CrB6H16 [P-1, triclinic]
functional: r2SCAN+rVV10
total magnetic moment per atom: 0.17 μ_B/atom